{"formula": "one Mn atom on free-standing monolayer 1T-TiS2 with one S vacancy in the upper face", "xc": "RPBE on r2SCAN+rVV10 geometries", "remark": "the same calculation in r2SCAN+rVV10 missed its lab check", "transition-state energy for penetration relative to the free atom [eV]": -0.97, "ΔETS for passing through the sheet (ref. adatom on pristine sheet) [eV]": 2.05}
{"formula": "beta-N₄Si₃", "case": "Pt interstitial, charge +1, spin 1/2, about Ci symmetry, nucleus: Si with 4 N at 1.73 to 1.78 Å, 3.45 Å from the atom with the most spin, mean of 4 alike", "xc": "r2SCAN on HSE06 geometries", "remark": "the isotropic part lacks core polarization", "isotropic ²⁹Si hyperfine parameter A_iso [MHz]": 2.63, "A_dip(²⁹Si) (A∥ = A_iso + 2A_dip) [MHz]": 0.31}
{"formula": "the gas-phase dissociative electron attachment e⁻ + HfF2Cl2 → HfFCl2 + F⁻", "xc": "B2GP-PLYP-D3(BJ)//ωB97X-D3(BJ)", "remark": "not checked against measurements", "0 K thermochemical threshold energy [eV]": 3.52}
{"formula": "cation-codoped polar orthorhombic ZrO₂ containing Ge (3.12% of cation sites) and Ti (3.12% of cation sites)", "case": "fully relaxed, one Zr₃₀GeTiO₆₄ special quasirandom structure (SQS), single-domain, x_1 along the long axis and x_3 along P, with P referenced to fluorite", "xc": "LDA", "remark": "not checked against measurements", "piezoelectric strain constant d33 [pm/V]": -3.5, "piezoelectric strain constant d31 [pm/V]": -3.0, "piezoelectric strain constant d32 [pm/V]": -3.2, "piezoelectric strain constant d15 [pm/V]": -4.1, "piezoelectric strain constant d24 [pm/V]": 11.7, "thin-film piezoelectric coefficient d33,f along c, substrate-clamped [pm/V]": -5.47}
{"formula": "Si₀.₅Ge₀.₅(100) with each Si–Ge dimer capped by OH at Si and H at Ge, alternating sides along the row", "case": "etch step (*Ge)(*GeH)(*Si)Si(OH) + HF(g) + H2O(g) → (*Ge)(*GeH)SiF(OH) + *SiH + H2O(g) (HF breaking the Si-Si back bond, with H2O as the proton's relay), reacting Si initially bonded to O (1.66 Å), Si (2.36 Å), Ge (2.40 Å) and Ge (2.47 Å), breaking the 2.36 Å bond, cell area 1.22 nm²", "xc": "rev-vdW-DF2//r2SCAN+rVV10", "remark": "not checked against measurements; one random arrangement of the alloy; other bonds change too", "ΔE_rxn with reactants and products at infinite separation [eV]": -0.91, "final-state energy relative to the separated reactants (products still adsorbed) [eV]": -1.37, "energy required to desorb the volatile reaction product [eV]": 0.46}
{"formula": "the Σ17 (223)[1-10] symmetric tilt grain boundary in fcc Au", "xc": "r2SCAN", "nearest-neighbor Au-Au distance (shortest) [Å]": 2.79}
{"formula": "bare Ru(0001) surface", "case": "reaction TiCl4 → TiCl3* + Cl* at a full inhibitor layer of bis(dimethylamino)dimethylsilane (bound by SiMe2(NMe2)2 → SiC6H17N2* + ½ H2; 1.9 per nm²), supercell area of 1.57 nm²", "xc": "rev-vdW-DF2//r2SCAN+rVV10", "remark": "not checked against measurements; the inhibitors move aside, over an unknown barrier; the top may be a constrained point on the way into the layer", "ETS − E(separated reactants) [eV]": -0.41, "ETS(inhibited) − ETS(uninhibited), each at its best site [eV]": 2.36}
{"formula": "cubic AsGa", "case": "Ta interstitial", "xc": "HSE06", "remark": "a lower state may be missing; this method missed its lab check on levels", "free-to-bound emission linewidth at 300 K (hole capture in charge state +1) [eV]": 0.26}
{"formula": "formation of Ti(SiF₂I)I₃ from TiI₄ and SiF₂ via gas-phase insertion", "xc": "ωB97M-V//ωB97X-D3(BJ)", "Eckart transmission coefficient for the highest-energy transition state at 100 °C": 1, "Eckart transmission coefficient for the highest-energy transition state at 200 °C": 1, "Eckart transmission coefficient for the highest-energy transition state at 300 °C": 1, "Eckart transmission coefficient for the highest-energy transition state at 400 °C": 1}
{"formula": "substrate-free ZrO₂ film 6 cation layers thick, cut parallel to the (110) plane of the tetragonal P42/nmc crystal", "case": "indices based on a 3.6 × 3.6 × 5.2 Å unit cell, -1.5% in-plane biaxial strain, no adsorbates", "xc": "one-shot HSE06 on r2SCAN+rVV10 orbitals and geometries", "remark": "not checked against measurements; it may have no barrier to the lower form; only metastable; the k-mesh can miss a band edge", "average bulk-based EA of the two surfaces [eV]": 3.19}
{"formula": "perovskite superlattice with SrTiO₃ and BaTiO₃ layered parallel to the (110) plane", "case": "1 and 1 cation planes in turn, stress-free, space group Pm, pseudocubic axes a ≤ b", "xc": "LDA", "remark": "the same calculation in r2SCAN+rVV10 missed its lab check; the cell is polar, so this may be a frozen ferroelectric's response; omits the quantum motion that keeps real SrTiO3 non-polar", "frequency of the soft mode polarized along a [cm^-1]": 89, "soft TO mode frequency for E ∥ b [cm^-1]": 89, "polar soft-mode frequency ωSM along c [cm^-1]": 60, "soft-mode share of the a-axis lattice permittivity": 0.39, "b-axis soft-mode contribution normalized to the b-axis ionic dielectric constant": 0.39, "soft-mode dielectric strength normalised to the sum over all polar phonons (E ∥ c)": 0.94}
{"formula": "gas-phase reaction Hf(OMe)3(OiPr) → Hf(OMe)2(OiPr) + OMe", "xc": "a collision-limit estimate on ωB97M-V//PBE0-D3(BJ)", "remark": "not checked against measurements", "maximum possible log10 k∞ at 200 °C, k∞ in s⁻¹": -33.4, "maximum possible log10 k∞ at 300 °C, k∞ in s⁻¹": -24.0, "maximum possible log10 k∞ at 400 °C, k∞ in s⁻¹": -17.4}
{"formula": "InGaZnO₄ (amorphous)", "case": "O atom (bonded to 3 In and 1 Zn; 2.74 Å from the defect) at interstitial H (charge +1; as a hydroxyl; nearest metals Zn at 2.3 Å, Zn at 2.5 Å, In at 2.5 Å, In at 2.6 Å and In at 2.8 Å)", "xc": "LAK on r2SCAN geometries", "remark": "such values missed their lab check; a learned potential made the glass", "nuclear quadrupole coupling constant C_Q of ¹⁷O [MHz]": -2.44}
{"formula": "N DB with three Al back bonds near the Al₂O₃/(0001) Al₀.₂₅Ga₀.₇₅N interface", "case": "Al₂O₃/N-polar Al₀.₂₅Ga₀.₇₅N(0001̄) interface 2, 1.3 Å away on the Al₀.₂₅Ga₀.₇₅N side, EF = EV(Al₀.₂₅Ga₀.₇₅N), relative to H₂ molecules", "xc": "HISS", "remark": "one site in one model; not checked against measurements", "formation energy of the charge state +1 defect from the hydrogen-passivated site [eV]": 1.39, "formation energy of the charge state 0 defect from the hydrogen-passivated site [eV]": 2.58, "formation energy of the charge state -1 defect from the hydrogen-passivated site [eV]": 4.54}
{"formula": "non-crystalline HfO₂ on top of a single MoS₂ monolayer", "case": "mean line of the regular S atoms inside the monolayer MoS2 in a stack", "xc": "HSE06 ΔSCF on HSE06+D3(BJ) geometries", "remark": "one small model of the interface", "core-level S 2p3/2 binding energy (from the valence band maximum of monolayer MoS2, calibrated to one measured line) [eV]": 160.77}
{"formula": "vacuum-separated HfO₂ (1̄11) slab containing 6 cation layers and constructed from the monoclinic structure (space group P21/c)", "case": "clean film with 2 Dy on the Hf sublattice and 1 O vacancy per cell (A = 44 Å²), Dy in the cation layer nearest the vacuum", "xc": "r2SCAN+rVV10", "remark": "not checked against measurements", "average effective coordination number of Dy": 5.45, "average length of the bonds formed by dysprosium [Å]": 2.250, "average Bader effective charge of Dy [e]": 2.11, "closest Dy···Dy contact distance [Å]": 3.48, "d_min(Dy–V_O) [Å]": 2.12, "mean bond-vector change far from the dopant atoms [Å]": 0.01}